- ZnAl2SeTe3 [P1]: r2SCAN meta-GGA formation energy -0.67 eV per atom
- L12 AuAg3: PET-MAD-S 1.6 (machine-learned potential) formation energy -0.05 eV per atom
- NaRuO3 [R-3c]: GGA-PBEsol formation energy -1.24 eV per atom
- BeZn2 [I4/mmm]: GGA-PBEsol formation energy 0.14 eV per atom